Formula	Symmetry	Case	Functional	Remark	Result
γ′-Co4N	-	(111) in-plane biaxial strain of +1.5%	DFT (PBEsol)	-	mean atomic volume 10 Å3/atom
tetragonal Mg4Au3Ga	P4/mmm, no. 123	-	rVV10	-	calculated energy gap 0.0 eV
NbFeSb	F-43m	-3% biaxial strain in the (001) plane	HSE06 hybrid DFT	-	calculated minimum direct band gap 2.039 eV
tetragonal AuIn3As2Te2	P-4m2, no. 115	[110], [001] shear strain component = +4.5%	PET-OMat-S (machine-learned potential)	without LO-TO splitting	highest phonon wavenumber at q = 0 (without LO–TO splitting) 198 1/cm
tetragonal GeSi3	I-42d, no. 122	-	HISS+SOC	-	calculated energy gap 1.3 eV
MgSiPAs	Cc	-	r²SCAN+D4	-	mean atomic volume 22 Å3/atom
MgPt2Si	I4/mmm	on the lattice of MgPt2Ga	r2SCAN meta-GGA	-	mean NN distance 2.722 Å; mean distance between the silicon site and the 12 closest atoms 2.771 Å
tetragonal RbKMg2Sb2	P4mm, no. 99	-	DFT (PBEsol)	doubtful	low-frequency dielectric constant 12
TiNb2CN2	P-3m1	-	DFT (PBEsol)	-	average DOS within approximately ±0.2 eV of the Fermi level 0.432 states/eV per atom; Hill shear modulus 194.0 GPa; Hill-averaged Young's modulus 482.1 GPa; elastic stiffness c11 561.6 GPa; elastic stiffness c12 163.2 GPa; elastic stiffness c13 211.5 GPa
tetragonal HfZrInGa	P4mm, no. 99	-	SevenNet-l3i5 (machine-learned potential)	doubtful: it relaxed to a cell whose proportions differ from the given one's by over 8%	lowest optical phonon frequency at Γ (imaginary shown as negative) 79.38 1/cm
Hf2Nb3N4	P-3m1	-	SevenNet-0 (machine-learned potential)	without LO-TO splitting	highest phonon wavenumber at q = 0 (without LO–TO splitting) 448 1/cm
rhombohedral HfZrN2	R-3m, no. 166	-	HSE06 hybrid DFT	doubtful: it includes the strain energy of another functional's geometry	relative total energy (P63/mmc phase taken as zero) 56.63 meV/atom
tetragonal SrS2	I4/mcm, no. 140	P = 1.5 GPa	PET-MAD-S 1.6 (machine-learned potential)	-	mean κ_lat (T = 300 K) 6.232 W/(m K); κph(300 K) perpendicular to the c axis 6.398 W/(m K); c-axis lattice thermal conductivity at 300 K 5.902 W/(m K); mean phonon thermal conductivity κph at 300 K, excluding phonon-isotope scattering 6.279 W/(m K)
PdAlO2	P63/mmc	-	r2SCAN meta-GGA	-	average DOS within approximately ±0.2 eV of the Fermi level 0.110 states/eV per atom
tetragonal Ca4PTe2Cl	I4/mmm, no. 139	-	PET-OMAD-S (machine-learned potential)	-	Hill shear modulus 23.65 GPa; Hill-averaged Young's modulus 58.46 GPa; elastic stiffness c11 97.63 GPa; elastic stiffness c12 15.02 GPa; elastic stiffness c13 17.26 GPa; elastic stiffness c33 51.37 GPa
BaCu2HfTe4	I222	-	r2SCAN meta-GGA	-	hole effective mass mh* harmonically averaged over directions 0.550 m_e